First-principles data

## monoclinic C₁₂H₁₀N₄O₆ in C2/c, no. 15
r2SCAN + spin-orbit coupling results
valence spin splitting: 0.00 meV
valence spin splitting coefficient α: 0.00 eV Å
conduction spin splitting: 0.00 meV
conduction spin splitting coefficient α: 0.00 eV Å

## orthorhombic Ag1 La1 S3 Sr1 in Pnma, no. 62
r2SCAN+rVV10 results
field gradient Vzz (La): 3.63 ×10²¹ V/m²
field gradient's asymmetry (La): 0.99
quadrupole coupling size (La): 18.1 MHz
highest NQR line (La): 3.47 MHz

## rhombohedral Sc4 Sn1 Zn3 in R3̄m, no. 166
DFT (r2SCAN) results
electrons per atom (filled shells, Sn 5p): 3.5
band centre from the Fermi level (filled shells, Sn 5p): -2.88 eV

## trigonal La2 P3 Sc1 in P3̄m1, no. 164
DFT (r2SCAN) results
mean Bader charge (La): 1.69 e
mean Bader charge (Sc): 1.74 e
mean Bader charge (P): -1.71 e

## tetragonal Al1 Au4 Ba2 Ge3 in P4̄m2, no. 115
DFT (r2SCAN) results
field gradient Vzz (Ba): 2.64 ×10²¹ V/m²
field gradient's asymmetry (Ba): 0.97
quadrupole coupling size (Ba): 15.1 MHz
highest NQR line (Ba): 8.64 MHz
field gradient Vzz (Al): -1.61 ×10²¹ V/m²
field gradient's asymmetry (Al): 0.00

## trigonal Ag1 F6 Ga1 Ni1 in P3̄1c, no. 163
r2SCAN+U shifted to the HSE06 gap results
refractive index at long wavelengths: 1.51
electronic permittivity: 2.27
refractive index at 589 nm: 1.52
birefringence at long wavelengths: 0.013
birefringence at 589 nm: 0.013
Abbe number: 65

## orthorhombic Au1 Ba4 N1 in Cmcm, no. 63
DFT (r2SCAN) results
interband ε2 (0.5 eV): 39
interband ε2 (0.75 eV): 23
interband ε2 (1 eV): 14
interband ε2 (1.25 eV): 10
interband ε2 (1.5 eV): 7.0
interband ε2 (2 eV): 4.1

## monoclinic Ga2 P2 Sr1 in P2/m, no. 10
DFT (r2SCAN) results
electron mass (along b): 0.14 m_e
electron mass (at 2° from a): 0.89 m_e
electron mass (at 2° from the normal to the ab plane): 1.6 m_e

## tetragonal Pt1 Sn4 Sr2 Zn3 in P4̄m2, no. 115
DFT (r2SCAN) results
energy of formation: -0.48 eV/atom

## Y2Zn15Ga2 in R-3m
DFT (r2SCAN) results
electrons per atom (filled shells, Ga 4p): 3.2
band centre from the Fermi level (filled shells, Ga 4p): -4.01 eV

## Ta5Ru6Sb in Immm
DFT (r2SCAN) results
volume: 15.8 Å³/atom

## hexagonal Pd3 Y1 Zn2 in P6/mmm, no. 191
DFT (r2SCAN) results
width of hyperbolic range: 0.00 eV
mean interband ε2 from 800 to 2500 nm: 35